First-principles data

According to PBEsol+DMFT, MnZn4 (space group Im-3m) (remark: not the ground state) has a maximum dynamically screened moment of a d shell in the paramagnetic state of 2.653 Bohr magnetons and a highest instantaneous on-site magnetic moment of the d electrons of 2.899 Bohr magnetons. At the PBEsol+DMFT level, TiNiAg (space group I4mm) shows a maximum dynamically screened moment of a d shell in the paramagnetic state of 0.111 Bohr magnetons, a highest instantaneous on-site magnetic moment of the d electrons of 1.639 Bohr magnetons and a mass enhancement factor of 1.227.